DFT results

YCoF₆ (R-3, rhombohedral) (at the lattice parameters of InCoF₆) was studied in PBEsol (remark: doubtful: the average over energy may be far from the value at the Fermi level itself, and can even change the other way), where its density of electronic states g(E) within roughly 0.2 eV on either side of the Fermi level equals 0.857 states/eV per atom. Within r²SCAN+rVV10, Ti₂Re₂S₇Te (Pm, monoclinic) (at the lattice parameters of W₂Re₂S₇Te) is found to have a density of electronic states g(E) within roughly 0.4 eV on either side of the Fermi level of 0.314 states/eV per atom. Within LDA, MnCo₇ (Fm-3m, cubic) (under an applied pressure of 9 GPa) is found to have a density of electronic states g(E) within roughly 0.2 eV on either side of the Fermi level of 1.783 states/eV per atom, a spin polarisation near the Fermi level of 11.74 % and a maximum site-projected spin moment of 1.466 μ_B. Within PBEsol, Si4CSn2Ge (P1) (Cm order with 100% unlike pairs) is found to have a calculated band-gap energy of 0.00 eV.